amorphous InGaZnO4 of low density (5.53 g/cm³), Ga atom (with a share of the trapped electrons; neighbours O at 1.87, 1.87 and 1.88 Å; nearest metal In at 2.60 Å; 3.42 Å from the defect) at interstitial H (charge -1; as a hydroxyl; nearest metals Zn at 2.3 Å, In at 2.6 Å, Zn at 2.9 Å, In at 2.9 Å and Ga at 2.9 Å); r2SCAN (remark: such values missed their lab check; a learned potential made the glass; metals trap two of the electrons, and in HSE06 such forms are almost never as stable as charge +1; the sign means little, as η is near 1); quadrupole coupling C_Q of ⁷¹Ga: -14.7 MHz; field-gradient asymmetry η: 0.92